Task: estimate the r2SCAN molecular dynamics result for one impact of a neutral 5 eV Cl atom on clean β-Si<sub>3</sub>N<sub>4</sub> (0001) surface after reconstruction (incident along the normal, aimed at a point 0.1 Å from the highest Si atom, on a line that passes 0.10 Å from Si 0.6 Å below the top and 1.66 Å from N at the top, slab at 0 K) (remark: not checked against measurements; one trajectory, not a mean).
Answer: relaxed depth of the Cl that stays (below the host's highest atom, negative above it) -1.7 Å and number of the slab's bonds left broken (between the atoms that remain, after relaxing) 0.00